Crystal; Symmetry; Method; Remark; Result
La2YPt3Ge4; P-4m2; r²SCAN; -; worst-axis resistivity scaling figure of merit ρ_0 × λ 83.1 ×10⁻¹⁶ Ω m²
BaAg2ZrBr8; P-1; r²SCAN + SOC; -; r2SCAN-calculated gap including spin-orbit effects 1.90 eV
K2Na2HgP2; R-3m; r²SCAN+rVV10; -; "magnitude of the Na quadrupole coupling constant 3.98 MHz; highest ν_NQR(Na) 1.99 MHz; principal component of the electric field gradient at the phosphorus site 5.41 ×10²¹ V/m²; (V_xx − V_yy)/V_zz at the P site 0.00"
Ni3 O16 P4 Sn1; Pm; r²SCAN+U; -; "worst-axis resistivity scaling figure of merit ρ_0 × λ 508 ×10⁻¹⁶ Ω m²; transport spin polarization 100 %"
Au1 P2 Sc6 Se3; C2/m; r²SCAN; -; "average QTAIM charge of Sc 1.65 e; average QTAIM charge of Au -1.79 e; average QTAIM charge of P -1.91 e; average QTAIM charge of Se -1.44 e"
Ba1 Sr8; I4/mmm; r²SCAN; -; "average Bader volume per Ba atom 52.1 Å3; average Bader volume per Sr atom 59.2 Å3"
Co1 Ga4 Sc1; Cmcm; r²SCAN; -; "plasma frequency 4.41 eV; square root of the mean-square Fermi velocity 5.94 ×10⁵ m/s; ρ·λ 15.9 ×10⁻¹⁶ Ω m²; ħω_p,min 2.98 eV; maximum Drude plasma frequency 5.38 eV; best-axis ρλ 10.3 ×10⁻¹⁶ Ω m²"
In1 Mg2 Ni1; P6_3/mmc; r²SCAN; -; formation energy -0.17 eV/atom
In8 Sr2 Zn1; P4/mmm; r²SCAN; -; "plasma frequency 5.30 eV; square root of the mean-square Fermi velocity 8.38 ×10⁵ m/s; ρ·λ 15.7 ×10⁻¹⁶ Ω m²; ħω_p,min 4.74 eV; maximum Drude plasma frequency 5.56 eV; best-axis ρλ 15.1 ×10⁻¹⁶ Ω m²"
Co1 Ga2 Ir2 Mn2 V1; P-4m2; r²SCAN; -; "average Bader volume per V atom 10.6 Å3; average Bader volume per Mn atom 10.5 Å3; average Bader volume per Co atom 11.8 Å3; average Bader volume per Ir atom 20.2 Å3; average Bader volume per Ga atom 11.7 Å3"
WMoTe4; Cmm2; r²SCAN+rVV10; elastically unstable; ρ_calc 8.31 g/cm^3
Cu6 Ga1 O8; Fm-3m; r²SCAN; -; "magnitude of the Ga quadrupole coupling constant 19.0 MHz; highest ν_NQR(Ga) 10.3 MHz; principal component of the electric field gradient at the oxygen site -8.78 ×10²¹ V/m²; (V_xx − V_yy)/V_zz at the O site 0.44; magnitude of the O quadrupole coupling constant 5.43 MHz; highest ν_NQR(O) 1.57 MHz"
As3 Ba2 Cu1; Fmmm; r²SCAN+rVV10; -; "number of electrons in occupied 4p states per As atom 4.2; As 4p-band center vs. E_F (occupied states) -2.56 eV"
P2TeO7; P-1; r²SCAN + SOC; -; "SOC-induced valence-band spin splitting 0.00 meV; valence-band linear Rashba/Dresselhaus spin-splitting coefficient 0.00 eV Å; spin-orbit-induced spin splitting in the conduction band 0.00 meV; conduction-band spin-splitting constant α 0.00 eV Å"
Ag1 Rh1 S2; R3m; HSE; -; "computed smallest direct gap 1.81 eV; computed E_g^SOC 1.59 eV"
Cs1 Ga1 O10 P2 U1; P-1; r²SCAN; -; "ratio of bulk to shear moduli (K/G) 2.16; longitudinal sound velocity 3.47 km/s; sound velocity v_T (shear mode) 1.86 km/s; mean sound velocity v_m 2.07 km/s; Debye temperature T_D 239 K; minimum lattice thermal conductivity 0.60 W/(m·K)"
Mn5 Si1; C2/m; r²SCAN; -; Si magnetic moment -0.09 μ_B
Co1 O6 Te1 Ti1; P-31c; r²SCAN+U; -; "largest on-site spin moment (sphere-integrated) 2.68 μ_B; mean spin-splitting energy over the uppermost 1 eV of the occupied bands 0.023 eV; splitting between spin-up and spin-down bands averaged over the bottom 1 eV of empty states 0.007 eV; min E(other magnetic orders) − min E(altermagnetic orders) 1.7 meV per magnetic atom"
Co1 Fe1 Pt2; Pmm2; r²SCAN; -; "nearest-neighbour bond length d(Fe–Pt) 2.61 angstrom; nearest-neighbour bond length d(Co–Pt) 2.64 angstrom"
Tutton salt Rb2Cu(SO4)2·6H2O; -; r²SCAN+U; -; "energy separation between the spin-up and spin-down valence band maxima 0.24 eV; CBM offset between the two spin channels 2.70 eV"
calcium carbonate; P2_1; HSE; -; computed energy band gap 6.95 eV
N1 Ti3; R-3c; r²SCAN; -; "shear modulus μ 87.8 GPa; E-modulus 224 GPa; negative ratio of transverse to axial strain 0.28; ρ_calc 4.75 g/cm^3; B 167 GPa; A^U 0.27"
Bi4 Mg1 Rh2; R-3m; r²SCAN+rVV10; -; "elastic modulus c11 110 GPa; elastic modulus c12 74.0 GPa; elastic modulus c13 66.1 GPa; elastic modulus c33 94.4 GPa; elastic modulus c44 38.4 GPa; elastic modulus c14 -10.6 GPa"
Ni1 Rh4 Ru1; Pmmm; r²SCAN; -; "shortest Rh–Rh distance 2.57 angstrom; nearest-neighbour bond length d(Ni–Rh) 2.64 angstrom; shortest Ru–Ru distance 2.66 angstrom"
Pt6 Ti5 Zn1; Immm; r²SCAN; -; "average QTAIM charge of Ti 1.44 e; average QTAIM charge of Pt -1.26 e; average QTAIM charge of Zn 0.38 e"
Br6 Ge1 Mg1 Sn1; P4_2nm; r²SCAN+rVV10; -; "E_hull 72 meV per atom; atomisation energy per atom 2.99 eV/atom; ρ_calc 4.19 g/cm^3; formation energy with SOC -0.957 eV/atom"
Fr1 H3 Zn1; P2_1/c; r²SCAN; -; "average Bader volume per Fr atom 45.4 Å3; average Bader volume per Zn atom 17.3 Å3; average Bader volume per H atom 13.4 Å3"
B2 Be1 Li2 O5; C2/c; r²SCAN; -; volume per atom 8.8 Å^3/atom
Ga1 Se8 Ti4; F-43m; r²SCAN; -; ρ_calc 5.13 g/cm^3
Sc3PbC; Pm-3m; r²SCAN; -; density of states at the Fermi level with spin-orbit coupling 0.51 per eV per atom
Ba3 Fe1 N3; P6_3/m; r²SCAN; -; "principal component of the electric field gradient at the barium site 12.1 ×10²¹ V/m²; (V_xx − V_yy)/V_zz at the Ba site 0.15; magnitude of the Ba quadrupole coupling constant 69.1 MHz; highest ν_NQR(Ba) 34.7 MHz; principal component of the electric field gradient at the iron site -3.05 ×10²¹ V/m²; (V_xx − V_yy)/V_zz at the Fe site 0.00"
GdTa3O9; P21/m; r²SCAN; -; "average QTAIM charge of Gd 2.24 e; average QTAIM charge of Ta 3.05 e; average QTAIM charge of O -1.26 e"